Simulation summary

| formula | symmetry | case | method | remark | result |
|---|---|---|---|---|---|
| gas-phase reaction Al(CH3CH(CH3)O)(CH3)2 + cyclo[OSiH2OSiH2] → Al(OSiH2OSiH2CH3)(CH3CH(CH3)O)(CH3) | - | second reactant: a molecular model of a siloxane ring of two Si; surface modeled: silica | PBE0-D3(BJ)//ωB97X-D3(BJ) | not checked against measurements | enthalpy barrier at 298 K with respect to the free reactants on the singlet potential energy surface -59.5 kJ/mol |
| NiSi | Pnma | free-standing 1.84 nm thick (010) film, 11 atomic layers, with 3.5 O atoms/nm² adsorbed in an ordered layer on the top face, 300 K, current along [100] | PBEsol on rescaled r2SCAN geometries | not checked against measurements | ballistic conductance normalised to width 11.4 G₀/nm; ballistic conductance per unit area 0.484 ×10¹⁵ S/m²; bulk-normalized ballistic conductance per area 0.739; conductivity normalised by its bulk value at the same constant τ 0.539; fraction of the adsorbate-free film's ballistic conductance along the same lattice direction 0.787 |